Relaxed structures from a DFT study of these cases:
- a Ga dangling bond (backed by three N) with added O near the interface of Al2O3 on Al0.25Ga0.75N(0001)
- a Ga dangling bond (backed by three N) near the interface of Al2O3 on Al0.25Ga0.75N(0001)

They can include metastable forms and reference structures, such as a clean host or a free molecule. Learned potentials proposed many of the starting structures, and made any amorphous part.

A periodic cell (Al71Ga56H3N75O80, charge +1), relaxed in HSE06:
285
Lattice="11.4785 0 0 -0.4415 11.47 0 -0.3357 -0.4538 23.5157" pbc="T T T"
N 3.488 0.891 0.023
N 5.575 3.182 0.058
N 2.527 4 0.124
N 10.948 4.796 0.122
N 7.841 5.497 0.082
N 0.798 10.098 0.073
N 0.352 1.686 0.216
N 8.72 2.401 0.169
N 4.708 6.294 0.212
N 6.917 8.598 0.198
N 6.532 0.168 0.335
N 1.731 7.085 0.287
N 10.037 7.847 0.335
N 3.943 9.336 0.258
N 9.11 10.927 0.34
Al 5.17 1.462 0.736
Ga 2.179 2.182 0.728
Ga 7.345 3.722 0.696
Ga 10.472 3.009 0.76
Ga 4.317 4.467 0.77
Ga 1.219 5.256 0.805
Ga 9.569 6.002 0.81
Ga 6.536 6.766 0.783
Al 3.483 7.578 0.847
Ga 2.562 10.63 0.761
Ga 10.951 11.343 0.817
Al 8.279 0.722 0.894
Ga 0.353 8.357 0.853
Ga 8.663 9.097 0.904
Al 5.66 9.84 0.867
N 5.165 1.395 2.689
N 2.146 2.171 2.71
N 10.506 2.97 2.721
N 7.393 3.725 2.705
N 4.31 4.49 2.736
N 6.517 6.799 2.744
N 3.393 7.563 2.738
N 2.545 10.672 2.728
N 8.235 0.684 2.78
N 1.233 5.302 2.763
N 9.606 6.013 2.771
N 0.388 8.31 2.798
N 8.719 9.093 2.827
N 5.653 9.895 2.76
N 10.94 11.373 2.766
Al 6.496 0.186 3.348
Al 3.435 0.933 3.339
Ga 5.632 3.196 3.325
Ga 2.543 3.977 3.344
Ga 4.745 6.284 3.348
Ga 3.859 9.368 3.344
Ga 0.359 1.7 3.358
Ga 8.729 2.477 3.364
Ga 10.945 4.747 3.381
Ga 7.826 5.503 3.358
Al 1.676 7.045 3.37
Ga 10.065 7.805 3.377
Ga 6.945 8.578 3.401
Ga 0.804 10.117 3.395
Ga 9.156 10.891 3.4
N 6.519 0.18 5.266
N 3.4 0.899 5.264
N 0.306 1.722 5.325
N 8.776 2.47 5.344
N 5.642 3.215 5.295
N 2.539 3.975 5.302
N 10.923 4.7 5.347
N 7.807 5.54 5.322
N 4.788 6.313 5.311
N 1.659 7.034 5.273
N 10.033 7.833 5.334
N 3.832 9.388 5.302
N 0.821 10.128 5.347
N 6.981 8.56 5.359
N 9.164 10.838 5.371
Ga 8.282 0.678 5.935
Ga 5.165 1.434 5.9
Ga 2.091 2.194 5.945
Ga 7.409 3.736 5.926
Ga 4.312 4.508 5.887
Ga 1.219 5.253 5.943
Ga 9.604 6.02 5.915
Al 6.521 6.803 5.901
Ga 3.423 7.579 5.904
Ga 0.345 8.326 5.926
Al 8.729 9.072 5.918
Ga 5.622 9.86 5.902
Al 2.546 10.633 5.921
Ga -0.087 -0.08 5.957
Al 10.502 2.958 5.955
N 4.266 4.496 7.833
N 6.524 6.807 7.793
N 8.749 9.072 7.822
N 2.563 10.613 7.828
N -0.058 -0.053 7.929
N 5.153 1.45 7.869
N 2.05 2.228 7.93
N 10.487 2.9 7.883
N 7.44 3.7 7.902
N 1.249 5.227 7.922
N 9.621 6 7.861
N 3.429 7.621 7.861
N 0.349 8.317 7.88
N 5.574 9.87 7.863
N 8.282 0.691 7.963
Ga 5.618 3.245 8.446
Ga 4.749 6.299 8.409
Ga 6.952 8.61 8.425
Ga 6.461 0.177 8.468
Ga 3.382 0.925 8.516
Al 8.745 2.452 8.451
Al 2.566 3.973 8.476
Ga 10.918 4.721 8.515
Ga 7.841 5.542 8.459
Ga 1.679 7.053 8.496
Ga 10.071 7.773 8.489
Al 3.84 9.37 8.458
Ga 0.813 10.089 8.533
Ga 9.22 10.836 8.454
Al 0.328 1.69 8.552
N 4.761 6.287 10.332
N 8.772 2.732 10.404
N 5.576 3.291 10.383
N 2.64 3.985 10.385
N 7.81 5.617 10.404
N 10.093 7.722 10.438
N 6.93 8.724 10.366
N 3.827 9.408 10.358
N 9.254 10.765 10.442
N 6.405 0.178 10.498
N 3.367 0.899 10.49
N 0.293 1.678 10.506
N 10.915 4.718 10.484
N 1.699 7.045 10.467
N 0.846 10.05 10.499
Ga 8.202 0.277 10.883
Ga 1.253 5.229 10.901
Ga 7.302 3.877 10.968
Al 4.348 4.58 10.996
Ga 6.481 6.896 10.962
Ga 3.482 7.594 10.978
Ga 8.766 8.984 10.996
Al 5.531 9.853 10.997
Ga 5.092 1.556 11.065
Ga 2.083 2.244 11.082
Al 10.533 2.975 11.12
Ga 0.352 8.26 11.145
Al 2.543 10.605 11.114
Ga -0.038 -0.177 11.202
Ga 9.561 5.994 11.181
O 8.889 1.797 11.584
O 1.243 5.063 12.733
O 6.612 7.362 12.721
O 5.329 9.912 12.734
O 7.295 3.494 12.77
O 4.706 4.78 12.753
O 3.881 7.495 12.775
O 9.064 8.948 12.816
O 4.747 2.047 12.865
O 10.514 3.125 12.911
O 2.582 10.779 12.904
O 1.901 2.474 12.991
O 9.025 6.105 13.003
O 0.244 7.897 13.042
O -0.252 10.736 12.99
Al 8.793 2.873 13.632
Al 8.169 7.629 13.579
Al 5.679 3.425 13.657
Al 0.577 3.658 13.707
Al 5.335 8.296 13.713
Al 3.984 6.058 13.81
Al 0.862 6.419 13.806
Al 4.145 10.733 13.851
Al 3.328 2.179 14.004
Al 10.58 9.186 13.957
Al 1.14 11.156 14.197
O 8.667 1.226 14.377
O -0.323 5.358 14.598
O 2.421 6.211 14.684
O 5.553 0.395 14.799
Al 9.357 5.68 14.799
O 6.98 8.566 14.753
O 4.155 3.551 14.857
O 5.124 6.784 14.906
O 4.249 9.303 14.875
O 3.117 0.68 14.98
O 0.443 0.815 15.038
O 9.017 3.926 15.006
O 9.617 7.604 14.976
O 6.689 2.9 15.085
O 0.749 9.649 15.122
O 9.488 10.208 15.086
Al 10.154 0.474 15.165
Al 7.062 1.089 15.383
O 0.913 3.378 15.425
O 7.539 5.855 15.511
Al 8.032 9.549 15.83
Al 6.527 7.239 16.013
Al 7.514 4.133 16.161
Al -0.088 4.752 16.346
Al 4.539 0.757 16.356
O 7.315 11.043 16.359
Al 0.539 1.94 16.534
Al 2.363 6.364 16.454
Al 4.359 3.867 16.603
Al 4.038 9.032 16.569
O 10.247 1.365 16.66
O 2.519 8.115 16.745
O 9.76 5.679 16.784
Al 0.99 9.118 16.779
O 0.742 6.166 16.89
Al 9.659 7.463 16.91
O 6.173 1.329 17.008
O 8.002 8.177 16.966
O 3.832 2.264 17.137
O 5.941 4.429 17.224
O 5.319 7.943 17.225
O 3.272 5.118 17.305
O 10.802 8.786 17.295
O 3.961 10.666 17.296
O -0.202 3.414 17.548
O 8.493 3.714 17.655
Al 7.183 0.282 17.9
Al 9.61 2.39 17.931
O 1.486 1.317 17.965
O 1.559 9.811 18.366
O 8.504 1.096 18.626
Al 9.085 5.24 18.556
Al 3.29 2.246 18.822
O 9.727 7.088 18.836
Al 5.897 4.554 19.048
Al 5.066 7.589 18.952
Al 10.285 9.229 18.968
Al 1.518 -0.071 19.09
O 5.91 10.712 19.068
O 2.111 3.585 19.22
O 8.684 10.017 19.224
Al 4.086 10.579 19.213
O -0.638 10.937 19.177
Al 0.279 3.359 19.332
Al 2.929 5.222 19.259
O 4.653 5.924 19.312
O 3.739 8.739 19.261
O 1.687 6.566 19.367
O 3.39 0.534 19.462
O 10.554 2.061 19.459
O 4.796 3.202 19.53
O 10.647 4.836 19.497
Al 1.938 8.373 19.528
Al 9.841 0.4 19.573
O 7.533 5.117 19.58
Al -0.187 6.571 19.69
Al 7.105 9.616 19.736
O 6.487 8.026 19.818
O 0.104 8.427 19.949
O 1.577 -0.337 21.018
O 6.707 2.001 21.237
O 0.541 3.521 21.22
O 3.043 5.037 21.181
O 3.977 10.537 21.187
O 9.284 0.533 21.297
O 2.037 8.598 21.346
O 3.409 2.205 21.43
Al 5.223 2.861 21.425
O 5.789 4.681 21.436
Al 3.176 0.379 21.55
O 8.928 3.765 21.486
Al 7.585 5.046 21.518
O 10.801 6.286 21.455
O 7.227 9.683 21.507
O 8.008 6.846 21.615
O 4.813 7.562 21.607
O 10.019 9.201 21.636
Al 0.467 9.529 21.633
Al 10.587 4.462 21.713
Al 8.322 2.041 21.787
Al 2.235 3.553 21.752
Al 6.616 7.997 21.762
Al 4.464 5.815 21.858
Al 3.661 8.929 21.903
Al 9.621 7.461 22.021
Al 8.741 10.399 22.033
H 0.008 1.21 22.713
H 6.228 -0.303 22.826
H 1.364 6.654 22.783

A periodic cell (Al71Ga56H3N75O80, net moment 1 μB), relaxed in HSE06:
285
Lattice="11.4785 0 0 -0.4415 11.47 0 -0.3357 -0.4538 23.5157" pbc="T T T"
N 3.488 0.884 0.019
N 5.572 3.177 0.051
N 2.526 3.998 0.121
N 10.945 4.792 0.118
N 7.838 5.493 0.076
N 0.797 10.09 0.068
N 0.352 1.681 0.207
N 8.719 2.395 0.158
N 4.705 6.288 0.214
N 6.916 8.592 0.19
N 6.53 0.162 0.324
N 1.728 7.081 0.286
N 10.035 7.842 0.329
N 3.942 9.326 0.258
N 9.11 10.92 0.332
Al 5.168 1.458 0.731
Ga 2.179 2.178 0.724
Ga 7.343 3.717 0.688
Ga 10.47 3.005 0.754
Ga 4.315 4.462 0.77
Ga 1.216 5.253 0.803
Ga 9.566 5.999 0.809
Ga 6.534 6.763 0.783
Ga 2.561 10.623 0.76
Ga 10.951 11.339 0.81
Al 8.278 0.717 0.884
Al 3.48 7.573 0.852
Ga 0.349 8.353 0.855
Ga 8.661 9.092 0.9
Al 5.659 9.835 0.864
N 5.161 1.397 2.678
N 2.143 2.173 2.703
N 10.506 2.973 2.71
N 7.389 3.73 2.692
N 4.305 4.494 2.73
N 6.513 6.804 2.74
N 3.388 7.565 2.738
N 2.541 10.673 2.724
N 8.232 0.686 2.764
N 1.23 5.307 2.758
N 9.603 6.019 2.766
N 0.383 8.313 2.797
N 8.716 9.096 2.818
N 5.65 9.895 2.752
N 10.938 11.375 2.755
Al 6.493 0.188 3.341
Al 3.432 0.936 3.337
Ga 5.628 3.198 3.318
Ga 2.539 3.98 3.344
Ga 3.857 9.371 3.347
Ga 0.355 1.702 3.355
Ga 8.725 2.48 3.354
Ga 10.94 4.752 3.378
Ga 7.822 5.508 3.355
Ga 4.742 6.288 3.35
Al 1.671 7.049 3.374
Ga 10.059 7.812 3.383
Ga 6.944 8.584 3.405
Ga 0.799 10.122 3.4
Ga 9.154 10.895 3.395
N 6.513 0.189 5.245
N 3.394 0.906 5.256
N 0.302 1.729 5.316
N 8.772 2.485 5.317
N 5.633 3.223 5.278
N 2.533 3.984 5.297
N 10.918 4.716 5.339
N 7.802 5.556 5.31
N 4.784 6.324 5.308
N 1.654 7.045 5.274
N 10.025 7.852 5.336
N 3.829 9.397 5.3
N 0.814 10.139 5.348
N 6.981 8.575 5.358
N 9.162 10.851 5.352
Ga 8.277 0.692 5.929
Ga 5.164 1.44 5.898
Ga 2.086 2.201 5.944
Al 10.495 2.969 5.944
Ga 7.402 3.746 5.909
Ga 4.309 4.516 5.886
Ga 1.213 5.263 5.946
Ga 9.597 6.038 5.915
Al 6.519 6.818 5.903
Ga 3.419 7.591 5.912
Ga 0.339 8.338 5.937
Al 8.726 9.099 5.935
Ga 5.621 9.878 5.91
Al 2.541 10.642 5.925
Ga 11.378 -0.071 5.968
N 4.258 4.51 7.827
N 6.521 6.829 7.789
N 8.745 9.123 7.838
N 2.556 10.623 7.828
N -0.073 -0.037 7.934
N 8.274 0.726 7.901
N 5.148 1.461 7.852
N 2.046 2.239 7.922
N 10.49 2.921 7.857
N 7.424 3.723 7.86
N 1.242 5.241 7.921
N 9.614 6.032 7.855
N 3.423 7.636 7.866
N 0.342 8.332 7.887
N 5.574 9.89 7.859
Al 8.736 2.486 8.448
Ga 5.616 3.253 8.436
Ga 7.833 5.549 8.448
Ga 4.749 6.313 8.409
Ga 6.951 8.634 8.437
Ga 6.48 0.204 8.49
Ga 3.384 0.938 8.513
Al 0.32 1.707 8.549
Al 2.56 3.983 8.473
Ga 10.9 4.736 8.5
Ga 1.671 7.066 8.505
Ga 10.052 7.811 8.504
Al 3.845 9.391 8.465
Ga 0.8 10.109 8.541
Ga 9.185 10.905 8.514
N 8.756 2.524 10.337
N 4.762 6.295 10.329
N 5.59 3.292 10.369
N 2.634 3.993 10.379
N 7.81 5.582 10.383
N 6.932 8.721 10.37
N 3.846 9.43 10.361
N 6.451 0.218 10.464
N 3.361 0.908 10.483
N 0.291 1.699 10.498
N 10.867 4.72 10.466
N 1.686 7.044 10.479
N 10.055 7.79 10.45
N 0.837 10.064 10.509
N 9.19 10.923 10.504
Ga 8.259 0.736 10.944
Ga 7.378 3.787 10.923
Ga 1.224 5.214 10.89
Ga 5.116 1.538 11.034
Al 4.358 4.578 10.979
Ga 6.498 6.885 10.951
Ga 3.489 7.611 10.969
Ga 8.735 9.117 11.018
Al 5.584 9.916 10.988
Ga 2.075 2.248 11.075
Al 10.45 2.96 11.06
Ga 0.335 8.27 11.147
Al 2.548 10.615 11.109
Ga -0.054 -0.156 11.211
Ga 9.534 6.03 11.156
O 8.005 1.32 12.706
O 4.649 4.767 12.744
O 1.149 4.993 12.715
O 6.615 7.353 12.715
O 5.341 9.903 12.727
O 4.747 2.038 12.842
O 7.282 3.667 12.759
O 3.878 7.501 12.768
O 9.071 8.972 12.836
O 10.403 2.98 12.863
O 2.596 10.777 12.905
O 1.879 2.433 12.994
O 9.029 6.13 12.984
O 0.234 7.874 13.046
O -0.237 10.734 13.01
Al 5.683 3.424 13.613
Al 8.174 7.639 13.56
Al 8.645 2.767 13.705
Al 0.481 3.567 13.673
Al 5.338 8.287 13.693
Al 3.969 6.059 13.788
Al 0.823 6.366 13.785
Al 4.168 10.719 13.834
Al 3.336 2.161 13.979
Al 10.589 9.179 13.957
Al 1.164 11.139 14.2
O -0.364 5.326 14.59
O 2.398 6.177 14.649
O 5.554 0.364 14.82
O 8.773 1.224 14.755
Al 9.325 5.654 14.757
O 6.981 8.538 14.756
O 4.186 3.509 14.855
O 5.11 6.765 14.897
O 4.25 9.287 14.864
O 3.124 0.677 14.982
O 6.754 2.842 15.009
O 9.026 3.904 15.005
O 9.606 7.567 14.983
O 0.49 0.77 15.112
O 0.768 9.627 15.124
O 9.507 10.151 15.155
Al 10.237 0.391 15.33
Al 7.067 1.026 15.42
O 0.846 3.335 15.405
O 7.525 5.811 15.507
Al 8.021 9.501 15.857
Al 6.521 7.201 15.996
Al 7.531 4.087 16.145
Al 4.535 0.736 16.349
Al -0.121 4.719 16.327
Al 2.353 6.333 16.422
O 7.255 10.947 16.427
Al 0.582 1.922 16.581
Al 4.355 3.839 16.593
Al 4.042 9.011 16.554
O 2.525 8.082 16.739
O 9.746 5.649 16.81
Al 0.999 9.089 16.776
O 10.376 1.223 16.852
O 0.735 6.126 16.863
Al 9.663 7.431 16.898
O 6.174 1.321 17.017
O 7.998 8.119 16.977
O 3.824 2.241 17.137
O 5.947 4.374 17.205
O 5.319 7.921 17.215
O 3.27 5.094 17.285
O 10.817 8.748 17.3
O 3.962 10.643 17.299
O -0.195 3.395 17.562
O 8.501 3.668 17.653
Al 7.166 0.266 17.928
O 1.534 1.329 18.037
Al 9.624 2.358 17.958
O 1.568 9.791 18.366
Al 9.083 5.215 18.549
O 8.492 1.081 18.648
Al 3.253 2.212 18.811
O 9.734 7.083 18.851
Al 5.07 7.567 18.938
Al 5.895 4.523 19.026
Al 10.285 9.192 18.968
Al 1.527 -0.103 19.117
O 5.904 10.696 19.097
O 2.108 3.583 19.227
Al 2.933 5.206 19.246
O 8.688 9.995 19.216
Al 4.088 10.552 19.217
O -0.628 10.905 19.192
Al 0.278 3.347 19.347
O 4.658 5.901 19.286
O 3.743 8.714 19.265
O 1.685 6.547 19.356
O 3.408 0.507 19.483
O 10.552 2.05 19.498
O 4.787 3.184 19.526
O 10.64 4.821 19.507
Al 1.943 8.35 19.528
Al 9.849 0.374 19.566
O 7.527 5.093 19.566
Al -0.186 6.555 19.692
Al 7.11 9.593 19.729
O 6.486 8.006 19.813
O 0.115 8.41 19.956
O 1.586 -0.359 21.026
O 6.706 1.994 21.23
O 0.544 3.517 21.227
O 3.047 5.031 21.176
O 3.982 10.512 21.198
O 9.28 0.514 21.292
O 2.042 8.573 21.348
O 3.404 2.194 21.43
Al 5.218 2.851 21.411
O 5.786 4.671 21.434
Al 3.187 0.364 21.549
O 8.924 3.756 21.483
Al 7.581 5.033 21.511
O 10.805 6.276 21.458
O 7.234 9.661 21.499
O 8.009 6.83 21.606
O 4.815 7.544 21.605
O 10.02 9.185 21.631
Al 0.469 9.507 21.631
Al 2.238 3.548 21.75
Al 10.583 4.454 21.71
Al 8.323 2.027 21.775
Al 6.616 7.981 21.757
Al 4.465 5.801 21.864
Al 3.663 8.908 21.906
Al 9.62 7.448 22.016
Al 8.743 10.383 22.028
H 0.009 1.207 22.703
H 6.222 -0.311 22.816
H 1.363 6.653 22.782

A periodic cell (Al71Ga56H3N75O80, charge -1), relaxed in HSE06:
285
Lattice="11.4785 0 0 -0.4415 11.47 0 -0.3357 -0.4538 23.5157" pbc="T T T"
N 3.486 0.885 0.017
N 5.573 3.178 0.048
N 2.524 3.997 0.117
N 10.948 4.794 0.104
N 7.841 5.494 0.07
N 0.798 10.093 0.063
N 0.353 1.682 0.2
N 8.72 2.395 0.151
N 4.707 6.291 0.202
N 6.918 8.592 0.187
N 6.53 0.162 0.318
N 1.732 7.083 0.278
N 10.04 7.844 0.317
N 3.942 9.33 0.253
N 9.111 10.92 0.324
Al 5.168 1.459 0.727
Ga 2.18 2.179 0.725
Ga 10.472 3.007 0.744
Ga 7.344 3.718 0.684
Ga 4.314 4.465 0.763
Ga 1.217 5.255 0.797
Ga 9.57 6 0.799
Ga 6.533 6.762 0.777
Al 3.483 7.574 0.846
Ga 0.352 8.354 0.85
Ga 2.562 10.625 0.76
Ga 10.952 11.34 0.805
Al 8.278 0.716 0.878
Ga 8.665 9.09 0.894
Al 5.66 9.835 0.86
N 5.161 1.393 2.671
N 2.148 2.17 2.698
N 10.509 2.972 2.697
N 7.388 3.728 2.685
N 4.304 4.494 2.723
N 6.512 6.803 2.731
N 3.39 7.564 2.733
N 5.651 9.893 2.746
N 2.544 10.671 2.722
N 10.942 11.371 2.747
N 8.233 0.681 2.756
N 1.233 5.306 2.75
N 9.606 6.016 2.752
N 0.386 8.31 2.79
N 8.717 9.089 2.811
Al 6.492 0.184 3.337
Al 3.435 0.933 3.342
Ga 0.359 1.699 3.348
Ga 8.727 2.477 3.345
Ga 5.625 3.194 3.312
Ga 2.539 3.978 3.345
Ga 7.826 5.509 3.346
Ga 10.943 4.751 3.372
Ga 4.743 6.285 3.351
Al 1.674 7.047 3.375
Ga 10.062 7.806 3.381
Ga 6.943 8.582 3.404
Ga 3.861 9.369 3.353
Ga 0.802 10.117 3.399
Ga 9.157 10.889 3.389
N 6.511 0.181 5.236
N 3.398 0.9 5.26
N 0.31 1.722 5.298
N 8.775 2.481 5.301
N 5.625 3.214 5.266
N 2.531 3.979 5.294
N 10.921 4.713 5.323
N 7.805 5.558 5.294
N 4.785 6.318 5.307
N 1.658 7.04 5.272
N 10.03 7.838 5.329
N 3.834 9.393 5.304
N 0.821 10.131 5.342
N 9.167 10.839 5.339
N 6.977 8.57 5.354
Ga 8.277 0.681 5.914
Ga 5.17 1.431 5.91
Al 10.505 2.964 5.928
Ga 7.396 3.747 5.885
Ga 4.306 4.509 5.89
Ga 9.6 6.024 5.925
Al 6.522 6.811 5.907
Ga 3.42 7.587 5.921
Ga 0.341 8.332 5.942
Al 8.728 9.084 5.927
Ga 5.625 9.878 5.927
Al 2.544 10.636 5.936
Ga 11.385 -0.075 5.962
Ga 2.087 2.195 5.953
Ga 1.21 5.257 5.956
N 10.506 2.91 7.818
N 7.406 3.726 7.814
N 4.256 4.502 7.827
N 6.523 6.815 7.79
N 8.746 9.091 7.816
N 2.561 10.615 7.836
N -0.062 -0.043 7.913
N 8.281 0.71 7.867
N 5.161 1.445 7.866
N 2.05 2.23 7.927
N 1.24 5.233 7.922
N 9.615 6.005 7.862
N 3.426 7.634 7.87
N 0.342 8.325 7.887
N 5.582 9.894 7.88
Al 8.739 2.492 8.379
Ga 5.62 3.246 8.437
Ga 4.749 6.306 8.415
Ga 6.956 8.62 8.441
Ga 6.513 0.208 8.532
Ga 3.39 0.931 8.527
Al 2.558 3.979 8.485
Ga 10.897 4.698 8.543
Ga 7.832 5.525 8.463
Ga 1.67 7.057 8.514
Ga 10.054 7.786 8.508
Al 3.85 9.388 8.487
Ga 9.194 10.879 8.481
Al 0.311 1.699 8.562
Ga 0.798 10.106 8.556
N 8.736 2.565 10.198
N 4.759 6.289 10.33
N 5.586 3.282 10.367
N 2.638 3.991 10.387
N 7.801 5.547 10.406
N 6.93 8.696 10.372
N 3.856 9.428 10.387
N 9.203 10.856 10.416
N 6.513 0.233 10.545
N 3.374 0.903 10.496
N 0.299 1.667 10.502
N 10.873 4.655 10.493
N 1.686 7.04 10.478
N 10.059 7.75 10.451
N 0.836 10.063 10.517
Ga 8.372 0.779 10.948
Ga 7.395 3.723 10.912
Ga 1.206 5.202 10.909
Al 4.369 4.571 10.981
Ga 6.5 6.862 10.959
Ga 3.486 7.596 10.991
Ga 8.742 9.092 10.993
Al 5.608 9.91 11.007
Ga 5.125 1.537 11.055
Ga 2.064 2.245 11.071
Ga 0.334 8.271 11.141
Al 2.541 10.615 11.127
Ga -0.109 -0.156 11.23
Al 10.368 2.775 11.212
Ga 9.554 5.969 11.156
O 9.385 1.401 12.34
O 7.351 3.319 12.741
O 4.765 4.765 12.731
O 6.612 7.33 12.723
O 5.347 9.871 12.745
O 1.326 5.107 12.751
O 3.869 7.435 12.793
O 9.057 8.962 12.819
O 4.75 2.036 12.875
O 10.581 3.332 12.924
O 2.607 10.798 12.928
O 1.916 2.488 12.988
O 9.028 6.117 12.983
O -0.22 10.698 13.004
O 0.245 7.915 13.054
Al 8.918 2.686 13.596
Al 5.73 3.402 13.602
Al 8.174 7.627 13.562
Al 0.634 3.69 13.695
Al 5.325 8.239 13.702
Al 3.974 5.979 13.831
Al 0.883 6.448 13.809
Al 4.179 10.692 13.836
Al 10.561 9.2 13.936
Al 3.336 2.204 14.002
Al 1.136 11.174 14.205
O -0.3 5.413 14.632
O 8.626 1.269 14.737
Al 9.358 5.633 14.728
O 2.417 6.224 14.73
O 5.517 0.373 14.831
O 4.089 3.637 14.828
O 6.969 8.53 14.757
O 5.12 6.736 14.915
O 4.241 9.267 14.871
O 3.069 0.742 15.022
O 0.412 0.829 15.034
O 8.998 3.885 14.951
O 9.607 7.588 14.972
O 6.57 2.918 15.129
O 9.473 10.183 15.125
O 0.783 9.683 15.161
Al 10.139 0.444 15.256
O 0.912 3.387 15.434
Al 7.001 1.101 15.455
O 7.553 5.83 15.492
Al 8.001 9.516 15.844
Al 6.526 7.196 16.001
Al 7.532 4.108 16.114
Al -0.093 4.743 16.346
Al 4.49 0.746 16.356
O 7.226 10.947 16.432
Al 0.559 1.929 16.535
Al 2.349 6.345 16.49
Al 4.382 3.881 16.569
Al 4.034 9.01 16.562
O 10.341 1.238 16.802
O 9.757 5.653 16.798
O 2.511 8.098 16.786
Al 1 9.129 16.795
Al 9.657 7.439 16.872
O 0.749 6.109 16.989
O 7.998 8.133 16.974
O 6.13 1.305 17.06
O 3.834 2.287 17.121
O 5.95 4.452 17.227
O 5.314 7.923 17.223
O 3.293 5.115 17.329
O 10.816 8.752 17.294
O 3.937 10.645 17.3
O -0.215 3.39 17.547
O 8.492 3.678 17.636
Al 7.156 0.254 17.929
Al 9.611 2.36 17.932
O 1.522 1.328 17.994
O 1.568 9.812 18.388
Al 9.084 5.217 18.534
O 8.481 1.082 18.64
Al 3.262 2.236 18.79
O 9.732 7.082 18.843
Al 5.067 7.576 18.945
Al 5.897 4.545 19.033
Al 10.279 9.19 18.959
Al 1.515 -0.078 19.107
O 5.892 10.69 19.103
O 2.102 3.581 19.226
O 8.684 9.997 19.22
Al 4.072 10.564 19.211
O -0.636 10.909 19.183
Al 0.273 3.341 19.327
Al 2.939 5.206 19.255
O 4.66 5.918 19.337
O 3.744 8.724 19.279
O 1.705 6.554 19.396
O 3.398 0.532 19.471
O 10.545 2.047 19.478
O 4.784 3.202 19.53
O 10.64 4.817 19.502
Al 1.943 8.358 19.531
Al 9.839 0.377 19.554
O 7.537 5.097 19.573
Al -0.177 6.553 19.667
Al 7.104 9.593 19.727
O 6.489 8.004 19.816
O 0.112 8.412 19.947
O 1.575 -0.337 21.022
O 6.702 1.995 21.228
O 0.54 3.505 21.218
O 3.047 5.022 21.183
O 3.971 10.53 21.193
O 9.278 0.517 21.284
O 2.037 8.595 21.349
O 3.407 2.198 21.437
Al 5.217 2.857 21.409
O 5.793 4.673 21.437
O 10.81 6.277 21.443
Al 3.178 0.376 21.547
O 8.926 3.754 21.479
Al 7.587 5.036 21.506
O 7.231 9.665 21.498
O 8.013 6.835 21.606
O 4.816 7.558 21.609
O 10.021 9.191 21.625
Al 0.466 9.52 21.624
Al 2.233 3.543 21.746
Al 10.586 4.456 21.692
Al 8.321 2.029 21.769
Al 4.468 5.808 21.845
Al 6.618 7.984 21.757
Al 3.662 8.921 21.9
Al 9.628 7.449 22.004
Al 8.742 10.386 22.02
H 0.016 1.206 22.697
H 6.221 -0.31 22.809
H 1.366 6.654 22.775
